Calculations on Y4AsBiSb2 in Cmmm with r2SCAN yield a volume of 28.9 Å³/atom.
With M08-HX, we obtain for BrLiO<sub>2</sub>Sr<sub>2</sub> in R-3m a computed band gap of 6.42 eV.
With r2SCAN, we obtain for Pb<sub>3</sub>Se<sub>4</sub>Sn in Cmmm a density of 7.569 g/cm³, a mean distance to the nearest neighbour of 3.055 Å, a lattice constant a of 8.688 Å, a lattice constant b of 12.28 Å, a lattice constant c of 4.342 Å and a mean distance from the Pb site to its 6 nearest neighbours of 3.082 Å.
With r2SCAN, we obtain for ClF<sub>5</sub>Si<sub>2</sub> in I4mm a mean electron mass of 1.14 m_e.